{"compound": "the reactant complex of the gas-phase protolysis MoH2Cp2 + HI → MoH2CpI + CpH", "system": "singlet", "method": "PBE0-D3(BJ)//ωB97X-D3(BJ)", "remark": "not checked against measurements", "relative enthalpy ΔH at 298 K (isolated reactants taken as zero) [kJ mol⁻¹]": -38.4}
{"compound": "InGaZnO₄ quenched into the amorphous state at 3 K ps⁻¹", "system": "O atom (bonded to 2 In, 1 Ga and 1 Zn; 3.14 Å from the defect) at an O vacancy holding one H (charge +1; as H on metal; the missing O was bonded to 3 In; nearest metals In at 1.9 Å, In at 2.2 Å, In at 2.3 Å, Ga at 2.9 Å and Ga at 3.5 Å)", "method": "r2SCAN meta-GGA", "remark": "not checked against measurements; a learned potential made the glass; without the cell's charged background, about 0.2 eV higher per unit of positive charge; with the core hole its sign may differ", "initial-state oxygen 1s core-electron binding energy minus its mean value in the film without defects [eV]": 0.30, "O 1s binding energy shift without final-state effects, relative to the same atom in the absence of the defect [eV]": 0.08}
{"compound": "bare W(110)", "system": "reaction HfCl4 → HfCl3* + Cl* at a full inhibitor layer of butyltrihydroxysilane (bound by Si(nBu)(OH)3 → SiC4H11O3* + ½ H2; 5.4 per nm²), less one molecule per cell,, 1.48 nm² cell", "method": "r²SCAN+rVV10", "remark": "not checked against measurements; the inhibitors move aside, over an unknown barrier; the reference layer relaxed to a lower form; the top may be a constrained point on the way into the layer", "transition-state energy relative to the separated reactants [eV]": 1.64, "shift of the transition-state energy by the inhibitor, inhibited less uninhibited surface, each at its best site [eV]": 4.66}
{"compound": "HfO₂ (monoclinic, (010) orientation) between TiN(001) electrode layers", "system": "Ti atom (bonded to 5 N at 2.02 to 2.20 Å and 1 F at 2.17 Å; bonded to the added F; in the electrode's outer plane) at F on O's site (2.1 Å into the monoclinic HfO2(010) from the electrode's outer plane) in a stack", "method": "r2SCAN meta-GGA", "remark": "one small model of the interface; the stack has a lower, rebuilt form; includes a wider rearrangement of the stack; atoms move off their sites", "ground-state atoms-in-molecules (AIM) charge on Ti [e]": 1.84}
{"compound": "amorphous SiO2 with 4.1 OH per nm²", "system": "etch step (*O)2SiF2 + HCl(g) → (*O)SiClF2 + *OH (HCl breaking the Si-O back bond; once the site has reacted with 1 HF), at a site where one Si atom starts bonded to F at 1.57, F at 1.57, O at 1.61, O at 1.61 Å, 1.45 nm² cell", "method": "ωB97M-V//r²SCAN+rVV10", "remark": "r2SCAN+rVV10 missed its lab check on barriers; one patch of a glass that a learned potential made; one site of one small amorphous model; the surface is metastable, as it has a lower form", "reaction barrier with respect to the adsorbed reactant [eV]": 1.39, "transition-state energy relative to the separated reactants [eV]": 0.97, "reverse barrier [eV]": 0.95}
{"compound": "Si-O bond cleavage in Si(OH)₃-OH by HF in aqueous solution", "system": "1 further explicit water, etchant at 1 mol/L, associative path", "method": "ωB97M-V/SMD//B3LYP-D4", "remark": "this method missed its lab check; the change with temperature is unreliable", "ΔG‡ at 80 °C (maximum rise in G from the reactants or any prior minimum) [kJ mol⁻¹]": 87.0, "log10 of the pseudo-first-order Eyring rate constant per bond in s⁻¹ at 80 °C and 1 mol/L etchant": 0.0}
{"compound": "tungsten carbide", "space_group": "P6̄m2", "system": "suspended (0001)-oriented film, 1.85 nm in thickness,, 13 atomic layers, W-terminated on both sides, T = 300 K, transport along [112̄0]", "method": "r2SCAN meta-GGA", "remark": "not checked against measurements", "width-normalized ballistic conductance [G₀/nm]": 7.85, "Sharvin conductance per unit cross section G_Sh/A [×10¹⁵ S/m²]": 0.329, "(G_bal/A)/(G_bal/A)_bulk": 1.25, "conductivity ratio σ/σ_bulk assuming equal, constant relaxation times": 1.25}
{"compound": "the gas-phase reaction H2O + cyclo[NHSiH2NHSiH2] → NH2SiH2NHSiH2OH", "system": "second reactant: a molecular model of a silazane ring of two Si; surface modeled: silicon nitride", "method": "ωB97X-D3(BJ)", "remark": "a structure keeps a stray imaginary mode", "entropy change from separated reactants to the transition state on the singlet potential energy surface at 298 K and 1 bar [J/(mol K)]": -151.4, "ΔE_ZPE (singlet TS minus separated reactants) [kJ mol⁻¹]": 7.2}
{"compound": "a-In-Zn-O (cation ratio In:Zn = 2:1)", "system": "In atom (neighbours O at 2.08, 2.11, 2.19, 2.20, 2.34 and 2.35 Å; nearest metal In at 3.12 Å; 6.65 Å from the defect) at an O vacancy holding one H (charge 0; as H on metal; the missing O was bonded to 4 In; nearest metals In at 2.0 Å, In at 2.2 Å, In at 2.2 Å, In at 2.7 Å and Zn at 3.6 Å)", "method": "HSE06 on r²SCAN geometries", "remark": "a learned potential made the glass; it may ionize in a larger cell; this form is never the stable one in HSE06", "s-orbital spin population in the atom's PAW sphere [electrons]": 0.003, "atomic p spin population (PAW sphere) [electrons]": 0.001, "d spin density integrated over the atom's PAW sphere [electrons]": 0.001}
{"compound": "anatase TiO₂ supercell of 16 formula units with 1 Ti replaced by Pb and 1 O vacancy", "system": "most stable configuration found, fully relaxed, Pm symmetry, ideal anatase axes, a ≤ b", "method": "PBEsol on r²SCAN+rVV10 geometries", "remark": "not checked against measurements", "⟨Z*_aa⟩ of Ti [e]": 6.22, "average Ti Born charge Z* parallel to b [e]": 6.40, "average Born effective charge of Ti along the c axis [e]": 5.56, "⟨Z*_aa⟩ of Pb [e]": 2.51, "average Pb Born charge Z* parallel to b [e]": 4.24, "average Born effective charge of Pb along the c axis [e]": 3.36}
{"compound": "H atom transfer from adsorbed SiH₂F to the Si-terminated C54-TiSi₂(111) surface, leaving SiHF*", "method": "rev-vdW-DF2", "remark": "not checked against measurements", "energy of reaction with all species adsorbed separately [eV]": -0.30}
{"compound": "aqueous-phase scission of the indium–arsenic bond in In(OH)₂(H₂O)-AsH₂ (a molecular model for InAs) by HBr", "system": "route starting with metal binding of the new group, in 1 M pre-associated etchant with 3 extra explicit solvent waters", "method": "ωB97M-V/C-PCM//B3LYP-D4", "remark": "this method missed its lab check; includes the metal's uptake of water; the metal may hold too few waters", "ΔG of the product complex vs. separated reactants (25 °C) [kJ mol⁻¹]": -18.1}
{"compound": "diamond cubic silicon", "space_group": "Fd3̄m", "system": "Ti at an interstitial site, charge +2, spin 1, about C3v symmetry, nucleus: Si with 4 Si at 2.35 to 2.36 Å, 4.51 Å from the atom with the most spin, mean of 6 alike", "method": "PBEsol on HSE06 geometries", "remark": "the isotropic part lacks core polarization", "²⁹Si Fermi contact term [MHz]": -7.80, "A_dip(²⁹Si) (A∥ = A_iso + 2A_dip) [MHz]": -0.22}
{"compound": "free-standing (210) slab of antipolar orthorhombic (Pbca) Hf₀.₅Zr₀.₅O₂ with 12 cation layers", "system": "10.0 x 5.2 x 5.1 Å reference cell for hkl, interleaved Hf and Zr planes, uncovered surfaces", "method": "r²SCAN+rVV10", "remark": "this method missed its lab check", "interlayer relaxation between cation layers 1 and 2 relative to the bulk (numbered from the surface with the higher vacuum level) [%]": -17.6, "interlayer relaxation between cation layers 2 and 3 relative to the bulk (numbered from the surface with the higher vacuum level) [%]": 8.2, "interlayer relaxation between cation layers 3 and 4 relative to the bulk (numbered from the surface with the higher vacuum level) [%]": -4.6, "interlayer relaxation between cation layers 4 and 5 relative to the bulk (numbered from the surface with the higher vacuum level) [%]": 1.6, "interlayer relaxation between cation layers 5 and 6 relative to the bulk (numbered from the surface with the higher vacuum level) [%]": -1.0, "interlayer relaxation between cation layers 6 and 7 relative to the bulk (numbered from the surface with the higher vacuum level) [%]": 0.6}
{"compound": "bare ruthenium(0001)", "system": "reaction Ru(EtCp)2 → C14H17Ru* + H* (by C-H scission; Ru(EtCp)2 = bis(ethylcyclopentadienyl)ruthenium) at a full inhibitor layer of hexamethyldisilazane (bound by SiMe3(NHSiMe3) → Si2C6H18N* + ½ H2; 1.9 per nm²), lateral cell area 1.57 nm², under 10 Pa of gas", "method": "transition-state theory on rev-vdW-DF2//r²SCAN+rVV10", "remark": "not checked against measurements; assumes that the H is carried off; with estimated vibrations", "log10(net TOF / s⁻¹) at 150 °C, without competing reactions": -4.3, "log10(net TOF / s⁻¹) at 250 °C, without competing reactions": -3.8, "log10(net TOF / s⁻¹) at 350 °C, without competing reactions": -3.4}
{"compound": "[MoF₂(H₂O)₄]⁺ cation in water", "system": "quartet state, octahedral geometry", "method": "B3LYP-D4/C-PCM with 12 explicit outer waters", "mean distance from molybdenum to the coordinated fluorine atoms [Å]": 2.029, "average Mo–OH₂ bond length [Å]": 2.159, "number of H-bonds donated to outer-shell waters": 8, "H-bond count with outer waters (solute as acceptor)": 3}
{"compound": "gas-phase reaction WO2(NMe2)2 → WO2H(NMe2) + MeN=CH2", "method": "r²SCAN-D4//PBE0-D3(BJ)", "remark": "not checked against measurements", "ΔH_rxn at 298 K [kJ mol⁻¹]": 181.9}
{"compound": "gas-phase reaction e + PtCl₃ → PtCl₂ + Cl⁺ + 2e", "method": "B2GP-PLYP-D3(BJ)//ωB97X-D3(BJ)", "remark": "not checked against measurements", "thermochemical reaction threshold ΔE(0 K) [eV]": 14.80}
{"compound": "m-hafnium oxide", "system": "As atom occupying a Hf lattice site, minimum-energy configuration at every charge state", "method": "HSE06 hybrid DFT", "remark": "not checked against measurements", "ε(+1/-1) − E_VBM at ΔV/V = -1.5% (hydrostatic) [eV]": 2.437, "ε(+1/-1) − E_VBM at ΔV/V = +1.5% (hydrostatic) [eV]": 2.238, "CTL (+1/-1) referenced to the valence band edge, -2% in-plane biaxial strain on (001) [eV]": 2.718, "CTL (+1/-1) referenced to the valence band edge, +2% in-plane biaxial strain on (001) [eV]": 2.043, "ε(+1/-1) − E_VBM under [100] uniaxial stress at -1% strain [eV]": 2.410, "ε(+1/-1) − E_VBM under [100] uniaxial stress at +1% strain [eV]": 2.247}
{"compound": "oxygen atom at a regular site near the amorphous Al₂O₃/amorphous In₃GaZn₂O₈ interface", "system": "0.4 Å into the amorphous Al2O3 from interface 2, total charge +1, reaction: O-H → H on another O, sought towards the channel's middle", "method": "r2SCAN meta-GGA", "remark": "one path at one site in one model; only H's modes are counted; not checked against measurements", "zero-point energy contribution to the forward reaction barrier for hydrogen (¹H) [eV]": -0.157, "ZPE correction to the forward barrier (D) [eV]": -0.111, "ΔZPE of the reverse barrier with hydrogen [eV]": -0.154, "ZPE correction to the reverse activation energy (D) [eV]": -0.109, "reaction ZPE change, products minus reactants, with ¹H [eV]": -0.002, "ZPE correction to ΔE_rxn with D in place of H [eV]": -0.001}
{"compound": "diplatinum silicide", "space_group": "I4/mmm", "system": "silicon-on-platinum-site plus platinum monovacancy pair", "method": "DFT (PBEsol)", "remark": "not checked against measurements", "binding energy (energy cost of separating the pair) for Pt vacancy and Si on Pt's site [eV]": 0.40}
{"compound": "α-alumina", "space_group": "R3̄c", "system": "Cu at an interstitial site, minimum-energy configuration at every charge state", "method": "HSE06 hybrid DFT", "remark": "the supercell may bias an open shell's anisotropy; not checked against measurements", "lowest principal value of the elastic dipole tensor for q = +3, E_F = E_VBM (positive = expansive) [eV]": 8.5, "second-largest principal value of the elastic dipole tensor P_ij at q = +3 with the Fermi level at the valence band edge (positive sign for expansion) [eV]": 8.5, "highest principal component of the elastic dipole tensor, P_max (charge state +3, Fermi level at the valence band maximum, positive for expansion of the host) [eV]": 48.9}
{"compound": "gaseous P(iPr)Cl2", "system": "name: dichloro(isopropyl)phosphine", "method": "binary-encounter-Bethe (BEB) theory on Hartree-Fock orbitals with an ωB97M-V threshold", "remark": "not checked against measurements", "total ionization cross section at an incident electron energy of 10 eV [Å²]": 0.113, "total ionization cross section at an incident electron energy of 12 eV [Å²]": 0.492, "total ionization cross section at an incident electron energy of 15 eV [Å²]": 1.97, "total ionization cross section at an incident electron energy of 20 eV [Å²]": 5.89, "total ionization cross section at an incident electron energy of 30 eV [Å²]": 11.5, "total ionization cross section at an incident electron energy of 50 eV [Å²]": 16.2}
{"compound": "cleavage of hydrogen from surface-bound CH₃CH(CH₂)CH₃, with CH₃C(CH₂)CH₃ and H both staying adsorbed, on Al₃Ti(110) terminated by aluminum", "method": "harmonic transition-state theory on optB88-vdW//rev-vdW-DF2", "remark": "the same calculation in rev-vdW-DF2 missed its lab check on barriers", "base-10 logarithm of the forward reaction rate constant in s⁻¹ at 200 °C": 3.9, "base-10 logarithm of the forward reaction rate constant in s⁻¹ at 300 °C": 5.5, "base-10 logarithm of the forward reaction rate constant in s⁻¹ at 400 °C": 6.7, "300 °C reverse rate constant per site at unit coverages, log10(k/s⁻¹)": 6.9}